DFT results

Within PBEsol (partly with r2SCAN force constants) + T-matrix and Boltzmann transport, Co on Al's site in zinc-blende AlP [F-43m] (charge -1, 3 unpaired electrons, no free-carrier scattering) (remark: the same calculation in r2SCAN missed its lab check on dopants that give free carriers; the defect's scattering is probably a little low; leaves out scattering by the defect's spin or reorientation) is found to have a defect density required to reduce the lattice thermal conductivity by 10% at 300 K of 2.4e+19 per cm³ and a defect density required to reduce the lattice thermal conductivity by 50% at 300 K of 3.3e+20 per cm³.